First-principles data

crystal, space group, case, method, remark, result
zinc-blende gallium arsenide, -, "(As(Ga)–H(i)) defect complex, charge 0, spin 1/2, about C3v symmetry, nucleus: H with 1 As at 1.56 Å, part of the defect, 2.83 Å from the atom with the most spin", DD-PBE0 on HSE06 geometries, this charge is never the stable one, isotropic hyperfine constant a of the ¹H nucleus -1.14 MHz; electron–nuclear dipolar coupling A_dip of ¹H (A∥ = A_iso + 2A_dip) 0.62 MHz; atomic spin population (Voronoi partitioning) 0.008 electrons
HZO (HfZrO4), Pc, "(Al(Hf)–H(i)) defect complex, polar orthorhombic phase, Hf and Zr in alternate (001) planes, charge +1, spin 1/2, about C1 symmetry, nucleus: H with 1 O at 0.98 Å and 1 Zr at 2.45 Å, part of the defect, 3.08 Å from the atom with the most spin", HSE06, "a lower, rearranged state exists", isotropic hyperfine constant a of the ¹H nucleus 1.17 MHz; electron–nuclear dipolar coupling A_dip of ¹H (A∥ = A_iso + 2A_dip) 4.19 MHz; atomic spin population (Voronoi partitioning) 0.004 electrons; spin-up minus spin-down p occupation in the atom's PAW sphere 0.001 electrons
monoclinic hafnium oxide, -, "(W(Hf)–H(i)) defect complex, charge 0, spin 1/2, about C1 symmetry, nucleus: H with 1 W at 1.64 Å, part of the defect, 1.64 Å from the atom with the most spin", PBEsol on HSE06 geometries, -, isotropic hyperfine constant a of the ¹H nucleus -36.0 MHz; electron–nuclear dipolar coupling A_dip of ¹H (A∥ = A_iso + 2A_dip) 9.39 MHz; atomic spin population (Voronoi partitioning) 0.004 electrons
α-alumina, -, "(Ca(Al)–H(i)) defect complex, charge -1, spin 1/2, about C1 symmetry, nucleus: H with 2 Al at 1.91 to 1.99 Å and 6 O at 1.98 to 2.15 Å, part of the defect and with the most spin", r²SCAN on HSE06 geometries, this charge is never the stable one, isotropic hyperfine constant a of the ¹H nucleus 1428 MHz; electron–nuclear dipolar coupling A_dip of ¹H (A∥ = A_iso + 2A_dip) 7.54 MHz; atomic spin population (Voronoi partitioning) 0.653 electrons
β-gallium oxide, -, "(Fe(Ga)–H(i)) defect complex, charge 0, spin 2, on the Ga site with 6 O at a mean 2.00 Å, about C1 symmetry, nucleus: H with 1 O at 0.99 Å, part of the defect, 3.01 Å from the atom with the most spin", HSE06, -, isotropic hyperfine constant a of the ¹H nucleus 1.35 MHz; electron–nuclear dipolar coupling A_dip of ¹H (A∥ = A_iso + 2A_dip) 2.87 MHz; atomic spin population (Voronoi partitioning) 0.004 electrons; local s-channel spin population (PAW-sphere projection) 0.001 electrons
hexagonal lanthanum oxide, -, "(Ge(La)–H(i)) defect complex, charge +1, spin 1/2, about Cs symmetry, nucleus: H with 1 O at 0.98 Å and 4 La at 2.88 to 2.91 Å, part of the defect, 2.31 Å from the atom with the most spin", DD-PBE0 on HSE06 geometries, this charge is never the stable one, isotropic hyperfine constant a of the ¹H nucleus -3.92 MHz; electron–nuclear dipolar coupling A_dip of ¹H (A∥ = A_iso + 2A_dip) 11.5 MHz; atomic spin population (Voronoi partitioning) 0.103 electrons
hafnon (hafnium silicate), -, "(F(O)–H(i)) defect complex, charge -1, spin 1/2, about C1 symmetry, nucleus: H with 1 Si at 1.47 Å, part of the defect, 2.63 Å from the atom with the most spin", r²SCAN on HSE06 geometries, this charge is never the stable one, isotropic hyperfine constant a of the ¹H nucleus -15.0 MHz; electron–nuclear dipolar coupling A_dip of ¹H (A∥ = A_iso + 2A_dip) 7.33 MHz; atomic spin population (Voronoi partitioning) 0.072 electrons
zinc-blende SiGe, -, "(Sn(Ge)–H(i)) defect complex, an ordered alloy, charge 0, spin 1/2, about C3v symmetry, nucleus: H with 1 Si at 1.56 Å, part of the defect, 4.41 Å from the atom with the most spin", DD-PBE0 on HSE06 geometries, "this charge is never the stable one; sensitive to the k-mesh; rough, as it's sensitive to the k-mesh", isotropic hyperfine constant a of the ¹H nucleus 76.1 MHz; electron–nuclear dipolar coupling A_dip of ¹H (A∥ = A_iso + 2A_dip) 0.09 MHz